Computed values

At the DFT-HSE06 level, a P–C defect pair (P_Ge–C_Ge) in germanium (N↑ − N↓ equivalent to 0 μB at q = +1 and 1 μB at q = 0) (remark: the pair isn't bound at some charges) shows a (+/0) charge transition level above the VBM of 0.45 eV and a (+/0) charge transition level below the CBM of 0.34 eV.

According to PBEsol on HSE06 geometries, an Y–C defect pair (Y_Al–C_N) in aluminum nitride (charge 0, spin 1/2, about C3v symmetry, nucleus: Y with 4 N at 2.16 to 2.98 Å and 1 C at 2.22 Å, part of the defect, 2.22 Å from the atom with the most spin) has a Voronoi spin population of the atom of 0.102 electrons.

According to r2SCAN+rVV10, one H2 molecule in ZrSiO₄ in non-crystalline form (static structure, most stable location in one simulation box, center-to-nearest-atom distance in undisturbed glass: 2.33 Å, shortest contact: H···O 2.07 Å) (remark: a learned potential made the glass) has a harmonic vibrational frequency of the guest's highest mode with the glass atoms frozen of 4230 cm-1, a 2nd highest guest harmonic frequency in the frozen-host approximation of 650 cm-1, a 3rd highest harmonic vibrational wavenumber of the guest in the rigid glass of 580 cm-1, a 4th highest guest harmonic frequency in the frozen-host approximation of 390 cm-1, a 5th highest guest harmonic frequency in the frozen-host approximation of 320 cm-1 and a 6th highest guest harmonic frequency in the frozen-host approximation of 170 cm-1.

At the r2SCAN + transition-state theory with a kT/h prefactor level, an O vacancy close to the interface of a HfO₂/SiO₂ gate stack on Si₀.₇₅Ge₀.₂₅(001) biaxially strained to match Si (0.3 Å into the Si0.75Ge0.25 from interface 1, the upper (001) face of Si0.75Ge0.25 against SiO2, total charge 0, reaction: Si-Si + H2 → Si-H + H-Si) (remark: one path at one site in one model; not checked against measurements) shows a log10 of the ZPE-corrected forward rate constant in s⁻¹ at 125 °C of -16.6, a log10 of the ZPE-corrected forward rate constant in s⁻¹ at 400 °C of -4.3, a log10 of the ZPE-corrected reverse rate constant in s⁻¹ at 125 °C of -5.6 and a log10 of the ZPE-corrected reverse rate constant in s⁻¹ at 400 °C of 2.2.